[DFT (r2SCAN)] Si replacing Ir at the coincidence interface of IrAl(110) with O-terminated α-quartz SiO₂(0001), one solute atom per 1.27 nm², matched at 10:6 surface cells, rotated by 0°, SiO2 strained by 1.4% and -0.6% (remark: not checked against measurements; an idealized interface, with no sites tried inside the SiO2; the partner has distorted; the host has moments that may be an artifact): segregation energy from a substitutional site in bulk IrAl (negative if bound) (most stable site) = -6.11 eV
[DFT (r2SCAN)] Mn substituting for Ir at the coincidence interface of IrAl(110) with Ta-terminated WC-type TaN(0001), substituting on the most open Ir site, one solute atom per 1.14 nm², matched at 9:16 surface cells, rotated by 5.9°, TaN strained by -0.4% and -4.2% (remark: not checked against measurements; an idealized interface, with no sites tried inside the TaN): segregation energy from a substitutional site in bulk IrAl (negative if bound) = 0.54 eV
[DFT (r2SCAN)] Co substituting for Al at the Σ3 (111)[1-10] symmetric tilt grain boundary in CsCl-type IrAl, one solute atom per 0.62 nm² (remark: not checked against measurements): segregation energy from a substitutional site in bulk IrAl (negative if bound) (most stable site) = 0.40 eV